We ran PBEsol+DMFT on MgYFe4 [F-43m] and found that its largest lasting magnetic moment of any d shell in the paramagnetic regime is 1.719 μ_B, its largest instantaneous d-electron local moment is 2.335 μ_B and its quasiparticle mass enhancement is 4.000.
We ran PBEsol+DMFT on the calcium ruthenium cobalt arsenide CaRuCoAs2 [I-4m2] and found that its largest lasting magnetic moment of any d shell in the paramagnetic regime is 0.078 μ_B, its largest instantaneous d-electron local moment is 1.452 μ_B and its quasiparticle mass enhancement is 1.172.